Calculated properties

| Crystal | Symmetry | Case | Theory | Remark | Result |
|---|---|---|---|---|---|
| Zr4CO3 | P2/m | on the lattice of Zr4CN3 | DFT-HSE06 | - | average DOS within approximately ±0.2 eV of the Fermi level 0.249 states/eV per atom |
| ZnSn3 | I4/mmm | - | DFT-HSE06 | doubtful: it relaxed to a cell whose proportions differ from the given one's by over 8% | average DOS within approximately ±0.2 eV of the Fermi level 0.384 states/eV per atom; avg. Fermi velocity v_F 13.82 10⁵ m/s |
| MoCu3 | Pmmn | - | DFT-r2SCAN | - | average DOS within approximately ±0.2 eV of the Fermi level 0.801 states/eV per atom |
| intermetallic Sr₂Rh | Fm3̄m, #225 | - | DFT (LDA) | - | average DOS within approximately ±0.2 eV of the Fermi level 0.904 states/eV per atom; avg. Fermi velocity v_F 3.503 10⁵ m/s |
| niobium antimonide NbSb₂ | Immm, #71 | - | DFT-HSE06 | - | average DOS within approximately ±0.2 eV of the Fermi level 0.733 states/eV per atom |
| zirconium niobium gallium nitride Zr₃NbGa₂N₂ | P3m1, #156 | lattice fixed to that of Ti₃NbGa₂N₂ | DFT-HSE06 | - | average DOS within approximately ±0.2 eV of the Fermi level 0.318 states/eV per atom |
| barium platinum arsenide BaPt₂As | I4̄2d, #122 | external pressure of 1.5 GPa | BEEF-vdW | - | average DOS within approximately ±0.2 eV of the Fermi level 0.302 states/eV per atom |
| InGa₃N₃As | Cm, #8 | - | TASK | - | average DOS within approximately ±0.2 eV of the Fermi level 0.025 states/eV per atom |
| intermetallic Sr₄Pt | P2/m, #10 | lattice fixed to that of Ba₄Pt | HISS | - | average DOS within approximately ±0.2 eV of the Fermi level 0.675 states/eV per atom |
| potassium sodium gold fluoride K₂NaAuF₆ | Fm3̄m, #225 | - | SCAN | doubtful: a missing or small moment may come from starting with too little spin, or none | average DOS within approximately ±0.2 eV of the Fermi level 0.917 states/eV per atom |
| L12 Pt₃In | - | - | rev-vdW-DF2 | - | average DOS within approximately ±0.2 eV of the Fermi level 0.785 states/eV per atom; avg. Fermi velocity v_F 3.871 10⁵ m/s |
| intermetallic ScZrRuCo | P4mm, #99 | -2.4% biaxial strain parallel to (100) | DFT-PBEsol | - | average DOS within approximately ±0.2 eV of the Fermi level 0.441 states/eV per atom; avg. Fermi velocity v_F 3.562 10⁵ m/s; energy relative to the unstrained structure 19.59 meV per atom; average in-plane normal stress (+ tensile, − compressive) -8.146 GPa |
| intermetallic Ta₂NbWRu₂ | Cmmm, #65 | - | DFT-PBEsol | - | average DOS within approximately ±0.2 eV of the Fermi level 0.725 states/eV per atom; G_Hill 104.0 GPa; Hill Young's modulus E_H 276.1 GPa; ħω_p (directional average) 4.300 eV; orientationally averaged ρλ figure of merit 12.63 10⁻¹⁶ Ω m²; Voigt-Reuss-Hill Poisson ratio ν_VRH 0.328 |
| intermetallic TaNi₆Ga | P6̄m2, #187 | - | WC | - | average DOS within approximately ±0.2 eV of the Fermi level 0.445 states/eV per atom |
| intermetallic Zr₂Au₂GaAl | P6̄m2, #187 | - | HISS | - | average DOS within approximately ±0.2 eV of the Fermi level 0.514 states/eV per atom |
| Mn2Ge | P63/mmc | - | r²SCAN+rVV10 | - | average DOS within approximately ±0.2 eV of the Fermi level 0.471 states/eV per atom; spin polarization around the Fermi energy -15.66 %; largest on-site spin moment 3.427 μ_B |
| intermetallic CuAg | P6̄m2, #187 | - | DFT-r2SCAN | - | average DOS within approximately ±0.2 eV of the Fermi level 0.295 states/eV per atom; avg. Fermi velocity v_F 11.64 10⁵ m/s; ħω_p (directional average) 8.765 eV; basal-plane Drude plasma energy ħω_p 8.781 eV; Drude plasma energy ħω_p along the c axis 8.733 eV; orientationally averaged ρλ figure of merit 7.891 10⁻¹⁶ Ω m² |
| scandium hafnium titanium carbide ScHfTi₂C₄ | P2/m, #10 | - | DFT-HSE06 | - | average DOS within approximately ±0.2 eV of the Fermi level 0.245 states/eV per atom |
| gallium hydride GaH₃ | Immm, #71 | lattice fixed to that of AlH₃ | optB88-vdW | - | average DOS within approximately ±0.2 eV of the Fermi level 0.168 states/eV per atom; avg. Fermi velocity v_F 4.083 10⁵ m/s |
| Ti2MoAu | Fm-3m | - | BEEF-vdW | - | average DOS within approximately ±0.2 eV of the Fermi level 1.015 states/eV per atom; avg. Fermi velocity v_F 3.011 10⁵ m/s |
| intermetallic TaRh₂Ga | P4/mmm, #123 | lattice fixed to that of VRh₂Ga | HISS | - | average DOS within approximately ±0.2 eV of the Fermi level 0.317 states/eV per atom; avg. Fermi velocity v_F 8.636 10⁵ m/s |
| LaNb2Ru3 | P4/mmm | +2.4% biaxial strain in the (100) plane | DFT-PBEsol | - | average DOS within approximately ±0.2 eV of the Fermi level 0.708 states/eV per atom; energy relative to the unstrained structure 20.86 meV per atom; average in-plane normal stress (+ tensile, − compressive) 7.596 GPa |
| intermetallic BaCaZn | I4mm, #107 | - | PBEsol+SOC | - | average DOS within approximately ±0.2 eV of the Fermi level 0.967 states/eV per atom; avg. Fermi velocity v_F 3.676 10⁵ m/s |
| Hg₄BeS₄Te | Imm2, #44 | - | optB86b-vdW | - | average DOS within approximately ±0.2 eV of the Fermi level 0.097 states/eV per atom |